Calculated properties

Crystal; System; Method; Remark; Breaking Ni-C bond distance at the TS [angstrom]; net Bader charge of the adsorbate at the transition state [e]; ΔZPE‡ (forward) [eV]
reaction Ni(tmeda)* → Ni* + tmeda* on Si-terminated NiSi2(111) precovered with 15.6 Ni per nm²; 1.15 nm² cell, tmeda: tetramethylethylenediamine; rev-vdW-DF2; "the barrier may be too high, as the path starts above the reactants' lowest state; the saddle has no imaginary mode on a rigid slab; the program warned about an electronic state"; 2.30; -0.02; -0.02